| Formula | Symmetry | Case | Method | Remark | Result |
|---|---|---|---|---|---|
| Zn$_3$Al$_2$Sn$_3$N$_8$ (zinc aluminum tin nitride) | Pm | neutral Al monovacancy (V$_{\mathrm{Al}}$) (site 2 of 2), 32-atom cell, from the pure elements | PET-OMAD-S (machine-learned potential) | - | defect formation energy 6.8 eV |
| PtGaGe (platinum gallium germanide) | F$\bar{4}$3m | - | LDA | - | calculated electronic band gap 0.0 eV |
| NaGeP | P6$_3$mc | - | r2SCAN+rVV10 | - | ΔH$_f$ -0.4 eV per atom |
| intermetallic CoAu$_2$Zn$_5$ (1 0 0) | I4/mmm | 3.9 Å film | LDA | - | WF 4.6 eV |
| intermetallic Ti$_3$Ir$_2$In$_3$ | P$\bar{6}$2m | substitutional Sc on the Ti site (Sc$_{\mathrm{Ti}}$), 1 in 9 | MACE-MPA-0 (machine-learned potential) | - | ΔE$_{sub}$ -0.4 eV |
| Sn$_2$PtS$_6$ (tin platinum sulfide) | C2/m | - | r2SCAN+D3(BJ) | - | a 13.12 angstrom; unit-cell edge length b 3.623 angstrom; lattice constant c 8.420 angstrom; volumetric mass density 5.338 g/cm^3; ⟨d$_{NN}$⟩ 2.463 angstrom; angle between the a and c axes of the conventional cell 103.7 deg |
| intermetallic PtNi$_5$Al$_6$ (0 1 0) | Cmmm | 6.2 Å film | HISS | - | WF 4.9 eV |
| MnBiO4 | I41/amd | (110) surface, 10.2 Å film | HLE16 | - | net magnetization 0.3 μB/atom |
| Ni$_5$Ge (nickel germanide) | C2/m | - | PET-OMat-S (machine-learned potential) | - | volume 11 Å3/atom |
| Al2In2AsSb3 | C2 | - | PBEsol | - | volume 30 Å3/atom |
| Ti$_6$CO$_2$ | P$\bar{3}$1m | - | PBEsol+DMFT | - | maximum long-time d-shell magnetic moment in the paramagnetic phase 0.140 μ_B; instantaneous d-shell moment (maximum over sites) 1.592 μ_B |
| KTaO3 | Pm-3m | Mg substituting for K, 1 in 8 | LDA | doubtful: it includes the strain energy of another functional's geometry | ΔE$_{sub}$ 1.4 eV |
| wurtzite MgTe | P6$_3$mc | substitutional Rh on the Mg site (Rh$_{\mathrm{Mg}}$), 1 in 18 | HSE06 | - | ΔE$_{sub}$ 2.7 eV |
| intermetallic BaRh$_2$In (11$\bar{2}$0) | R$\bar{3}$m | 11.5 Å film | optB88-vdW | - | WF 3.5 eV |
| TlOCl | Pmmn | two-dimensional (2D) nanosheet, 1 layer | r2SCAN+rVV10 | - | conduction band minimum below the vacuum level 6.4 eV |
| intermetallic Ta$_5$Mo$_4$Ni | P4/mmm | - | PBEsol | - | lowest zone-centre optic mode frequency (negative when imaginary) 44.85 1/cm |
| intermetallic ScIrAl$_2$ | - | slab model of the (001) surface, about 14 Å thick (on the ordered crystal's own axes), with Tl for the outermost Al | PBEsol | - | DOS within ~0.2 eV of E$_F$ 0.648 states/eV per atom |
| Hf$_4$Ti$_2$Al$_3$C$_3$ (hafnium titanium aluminum carbide) | C2/c | - | PBEsol | - | DOS within ~0.4 eV of E$_F$ 0.375 states/eV per atom |
| intermetallic Fe$_3$Al | Fm$\bar{3}$m | substitutional Ag on the Fe site (Ag$_{\mathrm{Fe}}$) (next to 8 Fe), 1 in 24 | LDA (VWN) | doubtful | net spin magnetic moment per cell 45.35 μ_B |
| Ga$_3$AsSb$_2$ | Pmm2 | neutral Li interstitial (Li$_{\mathrm{i}}$), 24-atom cell, from the pure elements | HSE06 | doubtful: it includes the strain energy of another functional's geometry | defect formation energy 0.2 eV |
| MoRu2Al | P4/mmm | - | HSE06 | - | DOS within ~0.2 eV of E$_F$ 0.451 states/eV per atom; mean Fermi velocity ⟨v$_F$⟩ 6.129 10⁵ m/s |
| BaMgCu | P4/nmm | (101) surface, 7.8 Å film | r2SCAN | - | γ$_{surf}$ 0.6 J/m² |
| InAl$_3$As$_3$Sb | R3m | neutral native In interstitial (In$_{\mathrm{i}}$), 32-atom cell, from the pure elements | optPBE-vdW | - | defect formation energy 2.8 eV |
| Cu$_2$NiAsS$_4$ | I$\bar{4}$2m | - | r2SCAN | - | DOS within ~0.2 eV of E$_F$ 0.546 states/eV per atom |
| delafossite CuGaO$_2$ | - | substitutional P on the Ga site (P$_{\mathrm{Ga}}$), 14.3% P | r2SCAN | - | strong-absorption edge at α = 10 × 10⁴ cm⁻¹ 2.871 eV; reflectance at 589 nm 19.68 %; optical constant n at 589 nm 2.573; k at 589 nm 0.218; optical constant n at 193 nm 1.860; k at 193 nm 0.874 |
| Pb$_4$SnSSe$_4$ (1 0 0) | I4/m | 4.8 Å film | PBEsol | - | conduction band minimum below the vacuum level 4.2 eV |
| intermetallic Pt$_5$Cu$_3$ | P1 | - | mBEEF | - | DOS within ~0.4 eV of E$_F$ 0.840 states/eV per atom |
| Hf$_4$S$_4$Se$_3$Te | P3m1 | - | LDA | - | DOS within ~0.4 eV of E$_F$ 0.168 states/eV per atom |
| InAlSbAs | P3m1 | - | HSE06 | - | a 4.329 angstrom; lattice constant c 7.104 angstrom; volumetric mass density 4.874 g/cm^3; ⟨d$_{NN}$⟩ 2.564 angstrom; shortest interatomic contact 2.471 angstrom |
| intermetallic Sr$_2$Rh$_4$AgSn$_3$ | P$\bar{4}$m2 | neutral Ar interstitial (Ar$_{\mathrm{i}}$), 30-atom cell | HISS | - | DOS within ~0.4 eV of E$_F$ 0.318 states/eV per atom |
| Ti8AgAuGa6 | I4/mmm | - | optB88-vdW | doubtful: it includes the strain energy of another functional's geometry | ΔH$_f$ -0.4 eV per atom |
| InAl4As3Sb2 | C2 | (100) surface, 9.4 Å film | PET-OMat-S (machine-learned potential) | - | γ$_{surf}$ 1.0 J/m² |